gas-phase reaction e + MoOCl → MoCl + O⁺ + 2e by r2SCAN-D4//ωB97X-D3(BJ) (remark: not checked against measurements) => reaction threshold energy from thermochemistry at 0 K 19.98 eV